Simulation summary

Al7 Ni1 (Cmmm, No. 65), -2% uniaxial strain along [100] / PBE / density of states within about 0.2 eV of the Fermi level: 0.389 states/eV per atom / energy relative to the unstrained cell: 2.323 meV/atom / uniaxial stress, positive in tension: -1.783 GPa